Al2AsSb (11-20) surface in R3m, 14.6 Å slab by revTPSS => theoretical E_g 0.5 eV
Te, (001) film, about 10 Å thick, with S for the outermost Te by GGA-PBE => mean NN distance 2.585 angstrom, thickness between the outermost atoms 5.170 angstrom, first-neighbor distance from a substitutional site to the film's host atoms 2.585 angstrom
beta-gallium oxide (100) surface, 6.0 Å slab by LDA => theoretical E_g 2.1 eV [experimental value: bulk Ga2O3 (β, C2/m): optical gap 4.7 eV (single crystal, (100) face, UV transmission)]
bismuth sulfide, 2D form by PBE+D3(BJ) => effective mass of electrons 0.15 m0
hafnium titanate (010) surface in P2_1/m, 5.8 Å slab by PBEsol+U => electron affinity (EA) 3.2 eV
Zn4TeS2Se in Pm by GGA-PBEsol (remark: doubtful) => relative permittivity ε_r (electronic contribution, averaged over directions) 7.432, directionally averaged long-wavelength refractive index 2.726
InTiO3 in R3c by SevenNet-0 (machine-learned potential) => mean atomic volume 12 Å3/atom
C11b tungsten disilicide (001) surface, 7.8 Å slab by PW91 (remark: doubtful: it includes the strain energy of another functional's geometry) => surface formation energy 2.4 J m-2